First-principles data

With r²SCAN+rVV10, we obtain for CdCa4Te5 (space group No. 166) an average net Bader charge per Ca atom of 1.47 e, an average net Bader charge per Cd atom of 0.77 e and an average net Bader charge per Te atom of -1.33 e.